Simulation summary

Compound  Space group  Method  Result
Li4Pu3ZrSe8  R-3m  r2SCAN  sizes of spin moments (with spin-orbit coupling, Pu) 4.72 μB; sizes of spin moments (with spin-orbit coupling, Zr) 0.32 μB; net spin moment (with spin-orbit coupling) 15.55 μB per formula unit
YPuNBr$_{3}$  C2/m, #12  r²SCAN+rVV10  sizes of spin moments (with spin-orbit coupling, Pu) 4.16 μB